Calculated properties

formula  space group  system  theory  remark  result
the gas-phase silylation HfCl4 + SiHCl3 → Hf(SiCl3)Cl3 + HCl  -  -  ωB97X-D3(BJ)  an atom bridges the metal and another atom in the product  length of the newly formed Hf–Si bond in the first product 2.65 Å; MBO of the newly formed Hf–Si bond in product 1 0.76; Hirshfeld stockholder charge on the first product's hafnium atom 0.53 e
Hf<sub>0.5</sub>Zr<sub>0.5</sub>O<sub>2</sub>, polar orthorhombic phase (Pca21)  -  (011)-oriented film at -3% epitaxial strain, biaxial, one Hf<sub>16</sub>Zr<sub>16</sub>O<sub>64</sub> special quasirandom structure, uniform switching in which polar layers become spacers and vice versa  DFT-LDA  the same calculation in r2SCAN+rVV10 missed its lab check; real films switch at far lower fields  intrinsic switching field from the maximum slope of the energy path, forward 10.7 MV/cm; intrinsic coercive field for backward switching, from the steepest slope of the energy path 10.7 MV/cm
H at an interstitial site in amorphous In-Ga-Sn oxide (In:Ga:Sn = 1:1:1 at. ratio)  -  -  HSE06 (relaxed in HSE06)  a learned potential made the glass; not checked against measurements; some of its traps are shallow in r2SCAN, and may ionise in a larger cell  standard deviation across sites of the energy of a hydroxyl next to two trapped electrons relative to the hydride in charge state -1 0.22 eV
individual Pt atom on the (110) surface of Rh  -  -  RPBE  the same calculation in r2SCAN+rVV10 missed its lab check on metal adatoms  adsorption energy relative to the free atom (negative = bound) -4.870 eV
Mg3CdTe4  P-43m  Nb on Mg's site, an ordered alloy  HSE06 hybrid DFT  -  photoluminescence linewidth at 300 K for recombination of a valence-band hole with the defect in charge state 0 0.29 eV
CH2CH(CH2)NH2 adsorbed on Al-terminated NiAl(100)  -  -  optB88-vdW//rev-vdW-DF2  the same calculation in rev-vdW-DF2 missed its lab check  E<sub>f</sub> [CH<sub>4</sub>(g)/NH<sub>3</sub>(g)/H<sub>2</sub>(g) reference] 0.36 eV
a-InGaO (In:Ga = 1:1)  -  O atom (bonded to 1 In and 2 Ga; 3.83 Å from the defect) at an O vacancy (charge +2; the missing O was bonded to 1 In and 3 Ga; nearest metals Ga at 2.2 Å, Ga at 2.3 Å, Ga at 2.3 Å, In at 2.7 Å and Ga at 3.0 Å)  LAK on r2SCAN geometries  such values missed their lab check; a learned potential made the glass; the sign means little, as η is near 1  ¹⁷O quadrupolar coupling constant C_Q 4.45 MHz
a-InZnO (In:Zn = 1:3)  -  O atom (bonded to 2 In and 2 Zn; 2.65 Å from the defect) at an O vacancy (charge 0; the missing O was bonded to 2 In and 2 Zn; nearest metals In at 1.5 Å, In at 2.0 Å, Zn at 2.5 Å, Zn at 2.9 Å and Zn at 3.0 Å)  r2SCAN meta-GGA  such values missed their lab check; a learned potential made the glass; includes a lasting rearrangement of the glass  ¹⁷O quadrupolar coupling constant C_Q 2.25 MHz; EFG asymmetry parameter η 0.29
the reaction SiFN(CH3)2* → SiN(CH3)2* + F* on Si-terminated ZrSi2(021) (axes c < a < b)  -  -  rev-vdW-DF2  the barrier may be too low, as DFT didn't follow the whole path  Si-F bond length in the transition state (breaking bond) 2.21 Å; rigid-slab imaginary frequency at the first-order saddle point, given as a positive number 125 cm^-1; Bader charge on the adsorbate in the transition state (net) -0.50 e; ZPE(TS) − ZPE(reactant state) -0.03 eV
amorphous Ga-Zn oxide (Ga:Zn = 1:1)  -  O atom (bonded to 2 Ga and 2 Zn at 1.88 to 2.12 Å), defect-free, quenched sample 4  HSE06 on r2SCAN geometries  such values missed their lab check; a learned potential made the glass  ¹⁷O quadrupolar coupling constant C_Q 3.72 MHz
a-InGaZnO (In:Ga:Zn = 1:3:2)  -  Ga atom (bonded to 5 O; 2.51 Å from the defect) at interstitial H (charge +1; as a hydroxyl; nearest metals Ga at 2.5 Å, Ga at 2.5 Å, Ga at 3.3 Å, Zn at 3.4 Å and Ga at 3.5 Å)  r2SCAN meta-GGA  such values missed their lab check; a learned potential made the glass; the sign means little, as η is near 1  C_Q(⁷¹Ga) 7.5 MHz; EFG asymmetry parameter η 0.91
hydroxylated monoclinic HfO<sub>2</sub>(-111) surface bearing 2.3 terminal OH and 2.3 bridging OH per nm²  -  reaction O-H* + InCp → O-In* + CpH (first ligand exchange), in-plane supercell area of 1.31 nm²  rev-vdW-DF2//r2SCAN+rVV10  r2SCAN+rVV10 missed its lab check on barriers; other bonds change too  transition-state energy above the adsorbed reactants 0.70 eV; saddle-point energy relative to the reactant asymptote -0.01 eV; reverse activation energy relative to the adsorbed products 0.49 eV; overall barrier E<sub>b</sub> (biggest climb from any state to a downstream state, up to and including desorption) 0.71 eV
cubic ordered In<sub>0.25</sub>Al<sub>0.75</sub>P  P-43m, no. 215  yttrium-on-indium substitution, alloy with ordered site occupancies  HSE06 hybrid DFT  -  shortest Y–P bond length, q = 0 2.64 Å; distance of the Y atom from the lattice site, charge 0 0.02 Å
a shorted capacitor of polar (Pca21) Hf0.5Zr0.5O2 (001) on Ti-ended TiN(111) and under RuAl(110)  -  8 cation planes thick, ordered alloy, rock-salt TiN and CsCl-type RuAl strained to fit the film, abrupt single-domain model, polarization counted from cubic fluorite, polarized away from the top interface  r2SCAN+rVV10  not checked against measurements; the film became distorted at an interface  out-of-plane electric field in the film (negative when opposite to the polarization) -6.5 MV/cm
AlH(CH<sub>3</sub>)<sub>2</sub> adsorbed on the CH<sub>3</sub>CH(CH<sub>3</sub>)O-precovered Al-terminated Al<sub>3</sub>Ti(110) surface (3.6 CH<sub>3</sub>CH(CH<sub>3</sub>)O/nm²)  -  in-plane cell area 1.4 nm²  optB88-vdW//rev-vdW-DF2  the same calculation in rev-vdW-DF2 missed its lab check on clean surfaces; the layer rearranges into a higher form than its reference, and a lower one may exist; an adsorbed state may be short-lived  ΔE<sub>ads</sub> (negative for stable adsorption) -0.95 eV
rhombohedral indium gallium zinc oxide (ZnInGaO<sub>4</sub>)  R3m, no. 160  phosphorus-on-oxygen substitution, ordered model, O site coordinated by 3 Ga and 1 Zn, charge state +1, P relaxed off-center  PBEsol (partly with r2SCAN force constants) + T-matrix  not checked against measurements; the defect's scattering is probably a little low; a charged defect's resonance can depend on the cell's size; the real, disordered material conducts heat much less well  lowest resonance frequency of phonon scattering from scattering phase shifts, sharp and broad resonances alike 2.1 THz